formula & symmetry & case & theory & remark & result \\
\hline
α-quartz SiO2 & P3221 & C on Si's site next to Mg on Si's site & PBE0 & the host may rearrange around C_Si–Mg_Si(+1); C_Si–Mg_Si can rearrange into a lower defect & trap level Et − Ev (1+/0) 1.62 eV \\
orthorhombic K2GeAs2 & Ibam, No. 72 & Ni at the Ge position (NiGe) & DD-RSH-CAM & - & trap level Et − Ev (1−/2−) 0.82 eV; trap depth Ec − Et (1−/2−) 1.14 eV \\
tetragonal Cd2TeSe & I-42d, No. 122 & Li at the Cd position (LiCd) & r2SCAN+rVV10 with HSE06 band edges & - & trap level Et − Ev (0/1−) 0.05 eV; trap depth Ec − Et (0/1−) 1.42 eV \\
tetragonal Ba4In2Te2Se5 & P4/mbm, No. 127 & vacant Ba site (VBa), Wyckoff position 4g (0.15, 0.66, 0) & r2SCAN+rVV10 with HSE06 band edges & further charges may be stable & trap level Et − Ev (1−/2−) 0.95 eV; trap depth Ec − Et (1−/2−) 1.72 eV \\
rhombohedral Ga3O3(PO4) & R3m, No. 160 & Mg at the Ga position (MgGa) & DD-RSH-CAM & further charges may be stable & trap level Et − Ev (0/1−) 2.77 eV; trap depth Ec − Et (0/1−) 4.66 eV \\
trigonal intermetallic SrMg2Bi2 & P-3m1, No. 164 & O at the Bi position (OBi) & r2SCAN+rVV10 with HSE06 band edges & - & trap level Et − Ev (1+/0) 0.62 eV; trap depth Ec − Et (1+/0) 0.50 eV; trap level Et − Ev (0/1−) 1.03 eV; trap depth Ec − Et (0/1−) 0.09 eV \\
rhombohedral samarium oxide fluoride & R-3m, No. 166 & O-on-F antisite defect (OF) & HSE & 4f levels left out & trap level Et − Ev (0/1−) 1.05 eV; trap depth Ec − Et (0/1−) 5.19 eV \\
w-boron nitride & - & Si at the N position (SiN) & r2SCAN with HSE06 band edges & further charges may be stable & trap level Et − Ev (0/1−) 2.97 eV; trap depth Ec − Et (0/1−) 3.56 eV \\
rhombohedral rhodium(III) fluoride & R-3c, No. 167 & interstitial Cu (Cu_i) & HSE & - & trap level Et − Ev (1+/0) 2.60 eV; trap depth Ec − Et (1+/0) 0.55 eV; trap level Et − Ev (0/1−) 2.70 eV; trap depth Ec − Et (0/1−) 0.44 eV \\
YAlO3 & Pnma & interstitial H & DD-RSH-CAM & - & trap level Et − Ev (1+/1−) 5.71 eV; trap depth Ec − Et (1+/1−) 3.22 eV \\
tetragonal Sr3GeO5 & P4/ncc, No. 130 & C at the O position (CO), Wyckoff position 16g (0.08, 0.66, 0.4) & r2SCAN with HSE06 band edges & - & trap level Et − Ev (4+/2+) 1.71 eV; trap depth Ec − Et (4+/2+) 2.91 eV; trap level Et − Ev (2+/1+) 1.90 eV; trap depth Ec − Et (2+/1+) 2.73 eV; trap level Et − Ev (1−/2−) 3.33 eV; trap depth Ec − Et (1−/2−) 1.30 eV \\
Ca3AlN3 & P21/c & Li on Ca's site, site 4e at 0.35 0.72 0.8 & r2SCAN with HSE06 band edges & further charges may be stable & trap level Et − Ev (0/1−) 0.64 eV; trap depth Ec − Et (0/1−) 3.00 eV \\
MgHgZn2S4 & I-42m & Pm on Hg's site & HSE & 4f levels left out & trap level Et − Ev (1+/0) 2.65 eV; trap depth Ec − Et (1+/0) 0.03 eV \\
monoclinic TiSnO4 (titanium tin oxide) & Cm, No. 8 & interstitial H (H_i) & r2SCAN with HSE06 band edges & further charges may be stable & trap level Et − Ev (1+/0) 3.17 eV; trap depth Ec − Et (1+/0) 0.50 eV \\
cassiterite (tin(IV) oxide) & - & F–Zn complex (FO–ZnSn) & HSE & - & trap level Et − Ev (1+/0) 0.50 eV; trap depth Ec − Et (1+/0) 2.34 eV; trap level Et − Ev (0/1−) 0.97 eV; trap depth Ec − Et (0/1−) 1.87 eV \\
HfZrO4 & P-1 & interstitial H & DD-RSH-CAM & - & trap level Et − Ev (1+/1−) 4.76 eV; trap depth Ec − Et (1+/1−) 1.75 eV \\